Calculated properties

Q: What does DFT (r2SCAN) give for CsLuF4 (space group Cmcm, no. 63)?
A: The formation energy per atom is -3.90 eV/atom.

Task: estimate the DFT (r2SCAN) result for Y3Ni2Ru4Sn5 (space group Immm, no. 71).
Answer: theoretical band gap 0.00 eV

Q: What does r²SCAN, from the optical spectrum give for TaMo2C (space group I4/mmm, no. 139) (wavelength: 633, thickness: 10)?
A: The intraband plasma frequency is 6.67 eV.

Task: estimate the DFT (r2SCAN) result for SrHgBiH (space group P3m1).
Answer: V/N 25.2 Å3/atom

Q: What does DFT (r2SCAN) give for LiAsP2O7 (space group P-1)?
A: The V/N is 14.1 Å3/atom.

Q: What does DFT (r2SCAN) give for Li7BaCd (space group Amm2, no. 38)?
A: The formation energy per atom is -0.03 eV/atom.

Q: What does r²SCAN+rVV10 give for ZrO(C4O4) (space group P1, no. 1) (remark: without LO-TO splitting)?
A: The highest-frequency Γ mode without LO–TO splitting is 1853 cm^-1.

Task: estimate the DFT (r2SCAN) result for Li2HF (space group P3m1, no. 156).
Answer: d_h 6.4 pC/N, lowest principal piezoelectric d coefficient (E ∥ polar axis) -16.5 pC/N, maximum shear piezoelectric coefficient 44.8 pC/N and k²_max (thickness-shear mode) 34.8 %